Calculated properties

| Compound | System | Theory | Remark | min. E_seg, E(most stable segregation site) − E(most stable site in bulk Ir) [eV] |
|---|---|---|---|---|
| Si at the Σ3 (111)[1-10] symmetric tilt grain boundary (coherent twin) in fcc Ir | 1.3 solute atoms per nm² | GGA-PBEsol | the same calculation in r2SCAN missed its lab check | -0.12 |